La2CuS4 (space group P21/c)
functional: r²SCAN
total (electronic + ionic) dielectric constant ε_0 for screening of a point charge: 22.3

Be5Te3Se2 (space group C2)
functional: r²SCAN+rVV10
total (electronic + ionic) dielectric constant ε_0 for screening of a point charge: 8.0